Within DFT (PBEsol), a (11-20) slab of CoNiSi4 (R-3m, #166) (7.5 Å film) is found to have a mean nearest-neighbour (NN) spacing of 2.300 Å, a vertical distance between the film's topmost and bottommost nuclei of 5.765 Å and a shortest interatomic distance of 2.273 Å.
Within rev-vdW-DF2, a freestanding sheet of CdNi2Br6 (C2/m, #12) (1 layer) is found to have a mean nearest-neighbour (NN) spacing of 2.567 Å, a z_max − z_min of the atomic positions of 3.120 Å, an a-axis lattice constant of 3.740 Å and a unit cell dimension b of 19.68 Å.
The (110) surface of IrPt3 (P4/mmm) (7.9 Å film) was studied in DFT (PBE), where its mean nearest-neighbour (NN) spacing equals 2.701 Å, its vertical distance between the film's topmost and bottommost nuclei equals 5.864 Å and its shortest interatomic distance equals 2.663 Å.
Within DFT (PBE), the (100) surface of Ga2S2Se (Imm2) (3.7 Å film) is found to have a mean nearest-neighbour (NN) spacing of 2.262 Å, a vertical distance between the film's topmost and bottommost nuclei of 2.573 Å and a shortest interatomic distance of 2.239 Å.